{"compound": "FeTaF6", "space_group": "Fm-3m", "system": "-2% uniaxial strain along [001]", "method": "hybrid DFT (HSE06)", "magnetic moment [μB/atom]": 0.38}
{"compound": "VAu", "space_group": "P4/nmm, no. 129", "method": "DFT (r2SCAN)", "magnetic moment [μB/atom]": 0.45}
{"compound": "SrMnRuAs2", "space_group": "F222, no. 22", "method": "DFT (LDA)", "remark": "not the ground state", "magnetic moment [μB/atom]": 0.00}
{"compound": "FeIn3", "space_group": "P42/mnm", "system": "on the lattice of RuIn3", "method": "DFT (PBEsol)", "magnetic moment [μB/atom]": 0.25}
{"compound": "LiSrCuF6", "space_group": "P312, no. 149", "method": "hybrid DFT (HSE06)", "magnetic moment [μB/atom]": 0.22}
{"compound": "Ni4N", "space_group": "Pm-3m, no. 221", "system": "ε_biax = +1.2% in the (001) plane", "method": "SCAN", "remark": "doubtful: the cells may be in different spin or electronic states, so their differences needn't come from the stated change", "magnetic moment [μB/atom]": 0.36}
{"compound": "FeCo2Ga3", "space_group": "P4/mmm, no. 123", "method": "AM05", "magnetic moment [μB/atom]": 0.03}
{"compound": "τ-MnAl", "space_group": "P4/mmm, no. 123", "system": "uniaxially strained by +1% along [100], zero transverse strain", "method": "HISS", "magnetic moment [μB/atom]": 2.06}
{"compound": "Mg2V2IBr7", "space_group": "Cm, no. 8", "method": "HISS", "remark": "not the ground state", "magnetic moment [μB/atom]": 0.50}
{"compound": "Sr2FeCuO6", "space_group": "R-3, no. 148", "method": "DFT (r2SCAN)", "magnetic moment [μB/atom]": 0.50}
{"compound": "AgMn2InTe4", "space_group": "I-42m, no. 121", "system": "ε_biax = +1.5% in the (001) plane", "method": "DFT (r2SCAN)", "magnetic moment [μB/atom]": 0.00}
{"compound": "MnPb", "space_group": "P213", "method": "HISS", "magnetic moment [μB/atom]": 2.19}
{"compound": "Pt4NiHg", "space_group": "P4/mmm, no. 123", "method": "optB88-vdW", "remark": "doubtful", "magnetic moment [μB/atom]": 0.23}
{"compound": "CoPt4Ni", "space_group": "P4/mmm", "system": "+1.5% uniaxial strain along [100]", "method": "hybrid DFT (HSE06)", "magnetic moment [μB/atom]": 0.74}
{"compound": "CaLaCeZn", "space_group": "I4/mmm, no. 139", "method": "PBEsol+U", "magnetic moment [μB/atom]": 0.31}
{"compound": "VMn2", "space_group": "C2/m, no. 12", "system": "at the lattice parameters of VMo2", "method": "DFT (LDA)", "remark": "doubtful", "magnetic moment [μB/atom]": 1.05}
{"compound": "MgCuNiAl", "space_group": "F-43m, no. 216", "system": "at the lattice parameters of MgPtNiAl", "method": "LAK", "magnetic moment [μB/atom]": 0.00}
{"compound": "VMnIrNi", "space_group": "Pmmm, no. 47", "system": "uniaxially strained by +2% along [100], zero transverse strain", "method": "optB88-vdW", "remark": "doubtful", "magnetic moment [μB/atom]": 0.46}
{"compound": "β-NiMn", "system": "uniaxially strained by +4.5% along [111], zero transverse strain", "method": "r2SCAN-L", "magnetic moment [μB/atom]": 2.29}
{"compound": "D019 WCo3", "space_group": "P63/mmc", "system": "-3% uniaxial strain along [0001], other dimensions held", "method": "DFT (r2SCAN)", "magnetic moment [μB/atom]": 0.28}
{"compound": "Ta2MnFeRu4", "space_group": "I4/mmm, no. 139", "method": "DFT (LDA)", "magnetic moment [μB/atom]": 0.92}
{"compound": "NiZrO3", "space_group": "R-3, no. 148", "system": "ε_biax = +0.5% in the (10-10) plane", "method": "DFT (r2SCAN)", "magnetic moment [μB/atom]": 0.40}
{"compound": "K2HfRuO6", "space_group": "Fm-3m, no. 225", "method": "SCAN", "remark": "doubtful: the run may have ended in a false, metastable or unconverged electronic or spin state", "magnetic moment [μB/atom]": 0.00}
{"compound": "SrMnSn", "space_group": "P4/nmm, no. 129", "method": "DFT (r2SCAN)", "magnetic moment [μB/atom]": 0.00}
{"compound": "anti-ThCr2Si2-type Gd2BiO2", "system": "-0.5% axial strain in the [001] direction", "method": "DFT (r2SCAN)", "magnetic moment [μB/atom]": 2.80}
{"compound": "SrCuO6I", "space_group": "P312, no. 149", "method": "MGGAC", "magnetic moment [μB/atom]": 0.00}
{"compound": "FeIn", "space_group": "P6/mmm, no. 191", "method": "PBEsol+SOC", "magnetic moment [μB/atom]": 1.00}
{"compound": "NbVF6", "space_group": "I4/mmm, no. 139", "method": "hybrid DFT (HSE06)", "magnetic moment [μB/atom]": 0.00}
{"compound": "KMnSe2", "space_group": "I-4m2, no. 119", "method": "TM", "magnetic moment [μB/atom]": 1.00}
{"compound": "NiPt2", "space_group": "I4/mmm, no. 139", "method": "r2SCAN+SOC", "magnetic moment [μB/atom]": 0.55}
{"compound": "Rh2Ni3", "space_group": "Immm, no. 71", "system": "ε_biax = -0.5% in the (100) plane", "method": "DFT (r2SCAN)", "remark": "doubtful: two programs disagree under PBEsol", "magnetic moment [μB/atom]": 0.90}
{"compound": "FePtCoNi5", "space_group": "P4/mmm, no. 123", "method": "DFT (r2SCAN)", "magnetic moment [μB/atom]": 1.14}